DFT results

tetragonal Mo4NbTa3 (P4/mmm), Ti-on-Ta substitution (TiTa) (site 3 of 3), 1-in-12 replacement by r2SCAN -> substitution energy 0.3 eV